Q: What does PBEsol give for Pt₆RhMn (space group I4/mmm, no. 139)?
A: The density of states within about 0.4 eV of the Fermi energy is 1.155 states/eV per atom and the maximum site-projected spin moment is 3.881 μB.

Q: What does r2SCAN give for MnRbC₃N₃ (space group Fm3̄m, no. 225)?
A: The density of states within about 0.4 eV of the Fermi energy is 0.212 states/eV per atom, the spin polarization ratio near the Fermi energy is -100 % and the maximum site-projected spin moment is 1.484 μB.

Q: What does PBEsol give for LuPdAl (space group Pnma) (+3% uniaxial strain along [001], other dimensions held)?
A: The density of states within about 0.4 eV of the Fermi energy is 0.484 states/eV per atom, the E_strain is 7.517 meV atom⁻¹ and the applied uniaxial stress (σ > 0 for tension) is 4.241 GPa.

Task: estimate the HSE06 result for Al₁₁Ti₅ (space group P4mm, no. 99) (+1.2% uniaxial strain along [110]).
Answer: density of states within about 0.4 eV of the Fermi energy 0.307 states/eV per atom

Q: What does rev-vdW-DF2 give for CoAg₂GeSe₄ (space group Pmn2₁, no. 31) (spins up-down-up-down)?
A: The density of states within about 0.4 eV of the Fermi energy is 0.452 states/eV per atom, the maximum site-projected spin moment is 1.929 μB and the ΔE with respect to the parallel-spin start is -35.18 meV per Co atom.

Q: What does HISS give for PbSnPt₁₀ (space group Pmmm, no. 47)?
A: The density of states within about 0.4 eV of the Fermi energy is 0.504 states/eV per atom.

Q: What does BEEF-vdW give for MnCo3Ga2 (space group P-3m1) (+2.4% uniaxial strain along [1-100])?
A: The density of states within about 0.4 eV of the Fermi energy is 0.659 states/eV per atom, the spin polarization ratio near the Fermi energy is 28.84 % and the maximum site-projected spin moment is 2.977 μB.

Task: estimate the r2SCAN result for PdCl₂ (space group Pa3̄, no. 205).
Answer: density of states within about 0.4 eV of the Fermi energy 0.662 states/eV per atom

Q: What does SOGGA give for Al₃NiCuIrSc₃ (space group P6̄2m, no. 189) (on the lattice of Y3IrCuNiAl3)?
A: The density of states within about 0.4 eV of the Fermi energy is 0.833 states/eV per atom.

Task: estimate the r2SCAN result for WRuIr2O8 (space group Cmm2) (+2% uniaxial strain along [100]).
Answer: density of states within about 0.4 eV of the Fermi energy 0.439 states/eV per atom

Q: What does v2-sregTM give for Ga₂MnSbO₈ (space group Cmmm, no. 65)?
A: The density of states within about 0.4 eV of the Fermi energy is 0.267 states/eV per atom, the spin polarization ratio near the Fermi energy is 67.81 % and the maximum site-projected spin moment is 2.374 μB.

Q: What does r2SCAN give for ordered Hf₀.₅Ti₀.₅NbO₄ (space group P2/m, no. 10)?
A: The density of states within about 0.4 eV of the Fermi energy is 0.334 states/eV per atom, the spin polarization ratio near the Fermi energy is 70.14 % and the maximum site-projected spin moment is 0.640 μB.

Q: What does r2SCAN give for Ta2TiVO8 (space group Cmmm)?
A: The density of states within about 0.4 eV of the Fermi energy is 0.352 states/eV per atom, the spin polarization ratio near the Fermi energy is 72.89 % and the maximum site-projected spin moment is 2.050 μB.

Q: What does PBEsol give for IrFeLaSi₂ (space group F222, no. 22) (I-4m2 order)?
A: The density of states within about 0.4 eV of the Fermi energy is 0.578 states/eV per atom.

Task: estimate the mBEEF result for NbSn4S8Se2 (space group P3m1).
Answer: density of states within about 0.4 eV of the Fermi energy 0.148 states/eV per atom

Q: What does r2SCAN+rVV10 give for Ni₈Pt (space group I4/mmm, no. 139) (no spin)?
A: The density of states within about 0.4 eV of the Fermi energy is 2.131 states/eV per atom and the energy with respect to the ferromagnetically initialized state is 122.3 meV per Ni atom.